When the gas-phase protonolysis TS for SiBr3OH + H2O → SiBr2(OH)2 + HBr (on the singlet potential energy surface) is calculated with ωB97X-D3(BJ), the distance between the Si and Br atoms of the bond being broken is 2.75 Å, the MBO(Si–Br) for the breaking bond is 0.50, the distance between the H and O atoms of the bond being broken is 1.03 Å, the MBO(H–O) for the breaking bond is 0.73, the Si···O separation in the nascent bond is 1.80 Å and the Mayer bond index for the forming Si-O bond is 0.83.
We ran ωB97X-D3(BJ) on the protolytic elimination of HBr from SiBr4 + H2O2 to form SiBr3OOH in the gas phase and found that its first reactant's reacting Si–Br bond length is 2.18 Å, its MBO of the reacting Si–Br bond in reactant 1 is 1.26, its Hirshfeld partial charge on the Si atom of the first reactant is 0.25 e, its bond distance d(H–O) (reactant 2, reacting bond) is 0.97 Å and its Mayer bond order of the second reactant's reacting hydrogen–oxygen bond is 0.98.
We ran ωB97X-D3(BJ) on the product complex of the gas-phase reaction MoO2Br2 + Si(OH)3(Si(OH)3) → MoO2(Si(OH)3)Br + SiBr(OH)3 (singlet; second reactant: a molecular model of an oxygen vacancy, which is an Si-Si bond; surface modeled: silica) and found that its separation of the silicon and bromine atoms between which the reaction forms a bond is 2.18 Å and its Mayer bond order (MBO) of the Si–Br bond created during the reaction is 1.24.
When the gas-phase formation of SiBr3SiCl3 and SiBrCl3 from SiBr4 and Si2Cl6 by silylation is calculated with ωB97X-D3(BJ), the first reactant's reacting Si–Br bond length is 2.18 Å, the MBO of the reacting Si–Br bond in reactant 1 is 1.26, the Hirshfeld partial charge on the Si atom of the first reactant is 0.25 e, the length of the reacting Si–Si bond in the second reactant is 2.31 Å, the Mayer bond order of the reacting Si–Si bond in the second reactant is 0.90 and the Hirshfeld charge q(Si) at the reaction centre of the second reactant is 0.24 e.